DFT results

| Crystal | Functional | Shortest C-Mo distance (adsorbate C, surface Mo) [Å] | Shortest O-Mo distance (adsorbate O, surface Mo) [Å] | Maximum C–C bond distance in the adsorbate [Å] | d_max(C-O) within the adsorbate [Å] |
|---|---|---|---|---|---|
| adsorbed CH3C(O)CC(CH2)O on Mo(110) | rev-vdW-DF2 | 2.15 | 2.13 | 1.50 | 1.40 |